Calculated properties

When InAlP2 (I-42d) (+1.5% biaxial strain in the (001) plane) is calculated with GFN1-xTB (tight binding), the mean atomic volume is 24.1 Å³ per atom.

We ran PET-OMAD-S (machine-learned potential) on PtRh (No. 123) and found that its mean atomic volume is 14.2 Å³ per atom.